First-principles data

SrAl2GeO6 (P21) | DFT-r2SCAN | ρ: 2.83 g cm⁻³ | energy relative to the most stable decomposition products: 70 meV/atom | cohesive energy: 5.83 eV atom⁻¹
hexagonal AcB2Rh3 (P6/mmm, no. 191) | DFT-r2SCAN | magnetic moment: 0.0 Bohr magnetons per atom